| crystal | space group | case | method | result |
|---|---|---|---|---|
| BiNY<sub>2</sub> | P4/nmm | shear strain of +2.25% between the [100] and [001] directions | r²SCAN | DOS near E<sub>F</sub> (about ±0.2 eV) 0.067 states/eV per atom; strain-induced change in total energy 0.859 meV/atom; shear stress component 0.521 GPa |
| CoInSc<sub>3</sub> | P6<sub>3</sub>/mmc | -1.6% strain applied along the [1-100] axis | r2SCAN-L | DOS near E<sub>F</sub> (about ±0.2 eV) 0.938 states/eV per atom |
| A15 CoV<sub>3</sub> | - | +2% isotropic strain within the (110) plane | HISS | DOS near E<sub>F</sub> (about ±0.2 eV) 0.269 states/eV per atom; strain-induced change in total energy 12.36 meV/atom; ⟨σ<sub>∥</sub>⟩ (tension positive) 7.942 GPa |
| SrB2PbSe6 | R-3 | - | BLYP | DOS near E<sub>F</sub> (about ±0.2 eV) 0.629 states/eV per atom |
| Ag<sub>4</sub>Pd<sub>2</sub>Ti | C2/m | +1% strain applied along the [010] axis | GGA-PBEsol | DOS near E<sub>F</sub> (about ±0.2 eV) 0.488 states/eV per atom; strain-induced change in total energy 0.222 meV/atom; axial stress under uniaxial loading (tensile positive) 0.506 GPa |
| AlNiZn<sub>2</sub> | P6<sub>3</sub>/mmc | using the PtZn<sub>2</sub>Al cell parameters | GGA-PBEsol | DOS near E<sub>F</sub> (about ±0.2 eV) 0.280 states/eV per atom |
| CdSnTe<sub>2</sub> | P4/mmm | using the PbSnTe<sub>2</sub> cell parameters | DFT-LDA | DOS near E<sub>F</sub> (about ±0.2 eV) 0.288 states/eV per atom; mean magnitude of the group velocity on the Fermi surface 5.283 10⁵ m/s |
| AuBa<sub>6</sub>Cd | I4/mmm | - | HSE | DOS near E<sub>F</sub> (about ±0.2 eV) 1.075 states/eV per atom |
| In2Al2P3Sb | R3m | -3% biaxial strain in the (11-20) plane | DFT-LDA | DOS near E<sub>F</sub> (about ±0.2 eV) 0.072 states/eV per atom |
| Ti3MoIn2 | Cmmm | - | GGA-PBEsol | DOS near E<sub>F</sub> (about ±0.2 eV) 0.464 states/eV per atom; VRH shear modulus G 57.66 GPa; VRH Young's modulus 150.7 GPa; Poisson's ratio (Hill) 0.307; v<sub>L</sub> (polycrystal) 5.256 km/s; aggregate shear-wave velocity V<sub>S</sub> 2.776 km/s |
| Cu3Au-type Ir<sub>3</sub>Zr | - | - | HSE | DOS near E<sub>F</sub> (about ±0.2 eV) 0.429 states/eV per atom; mean magnitude of the group velocity on the Fermi surface 7.141 10⁵ m/s |
| Hf2W | C2/m | - | rMS-RPBEl | DOS near E<sub>F</sub> (about ±0.2 eV) 0.893 states/eV per atom |